Computed values

Formula  Symmetry  Case  Method  Result
LuSn2  -  (001) film, about 8 Å thick, with Dy for the outermost Lu  PBEsol  near-Fermi-level density of states (DOS, window half-width ≈ 0.2 eV) 1.610 states/eV per atom; spin polarization P close to the Fermi level -69.37 %; largest atomic spin magnetic moment 4.573 μ_B
(001) HfFeGe surface  #129  t_film = 12.4 Å  r²SCAN-L  near-Fermi-level density of states (DOS, window half-width ≈ 0.2 eV) 0.464 states/eV per atom